DFT results

According to HSE06@PBE, orthorhombic AlB2N3 (Cmcm) has a computed band gap of 4.1 eV. At the GGA-PBEsol level, orthorhombic ScWPt2 (Amm2) shows a computed band gap of 0.0 eV. At the GGA-PBEsol level, Fe2S3 (R-3c) shows a computed band gap of 0.0 eV. At the optB88-vdW level, orthorhombic NbMo3 (Cmmm) (-2% [010] uniaxial strain) shows a computed band gap of 0.0 eV. According to HSEsol, trigonal ordered Ga0.75Al0.25As (P3m1) (under 3 GPa pressure) has a computed band gap of 1.4 eV. As measured, Ga0.75Al0.25As (alloy, F-43m) has a band gap of 1.81 eV (film, 300 K, direct, reflectivity). According to r²SCAN+D3(BJ), hexagonal ordered In0.5Ga0.5S (P63mc) (in the InGaSe2 lattice) has a computed band gap of 0.9 eV. According to rVV10, TaWO4 (P-6m2) (+0.75% biaxial strain in the (0001) plane) has a computed band gap of 0.0 eV. According to GGA-PBEsol, orthorhombic ordered Co2In0.5Al0.5B2 (Cmmm) has a computed band gap of 0.0 eV. According to PBEsol+D3, monoclinic ordered Cd0.5Zn0.5Se0.5Te0.5 (Pm) (+1% biaxial strain parallel to (001)) has a computed band gap of 0.6 eV. At the GGA-PBE level, monoclinic ordered Sn0.5Si0.5O2 (P2) (-4.5% [010] uniaxial strain) shows a computed band gap of 2.2 eV. According to revPBE, hexagonal TaWTe4 (P-6m2) has a computed band gap of 0.0 eV. According to optB86b-vdW, a sheet of WMoSe4 (+1.6% biaxial strain in its plane) has a computed band gap of 1.3 eV. According to r²SCAN+D3(BJ)-ATM+SOC, trigonal Ti8Mo4CN3 (P-3m1) (in the Zr8Mo4CN3 lattice) has a computed band gap of 0.0 eV. According to WC, tetragonal barium titanate (P4mm) (under 8 GPa pressure) has a computed band gap of 1.9 eV. In the lab, BaTiO3 (P4mm) shows a band gap of 3.3 eV (n-type). At the GGA-PBE level, hexagonal sodium disulfide (NaS) (P63/mmc) shows a computed band gap of 0.0 eV. According to r2SCAN meta-GGA, a sheet of Bi3SbTe6 (in-plane εxx = εyy = +1.6%) has a computed band gap of 0.9 eV.